Computed values

When a 4-atom Sb cluster on α-cristobalite SiO2(101) with 2.4 OSiMe3 and 2.4 OH per nm² (lowest heaped or upright form) is calculated with r²SCAN+rVV10 (remark: may include a change of the surface itself), the shortest intracluster Sb–Sb distance is 2.82 Å, the distance to the nearest surface H atom is 3.09 Å, the cluster net charge from Bader analysis is 0.07 e, the Hirshfeld-partitioned net spin moment on the supported cluster is 0.0 μB and the cluster–substrate binding energy excluding the relaxation of the detached cluster (positive = bound) is 0.44 eV. We ran r²SCAN+rVV10 on Sb_4/O-TiN(111) (full O layer on the next N sites) (lowest heaped or upright form) (remark: an idealized termination) and found that its shortest intracluster Sb–Sb distance is 2.82 Å, its distance to the nearest surface O atom is 3.59 Å, its cluster net charge from Bader analysis is 0.15 e, its Hirshfeld-partitioned net spin moment on the supported cluster is 0.0 μB and its cluster–substrate binding energy excluding the relaxation of the detached cluster (positive = bound) is 0.59 eV.